First-principles data

| Compound | Case | Functional | Remark | Electric quadrupole coupling constant C_Q of the O-17 nucleus [MHz] |
|---|---|---|---|---|
| amorphous oxide with a metal composition of In:Ga:Zn = 4:2:3 | O atom (bonded to 3 In and 1 Zn; 3.75 Å from the defect) at interstitial H (charge -1; as H on metal; nearest metals In at 1.8 Å, Zn at 1.8 Å, Ga at 2.8 Å, In at 2.9 Å and Zn at 3.0 Å) | HSE06 on r²SCAN geometries | such values missed their lab check; a learned potential made the glass; usually not the lowest form at this charge | -2.83 |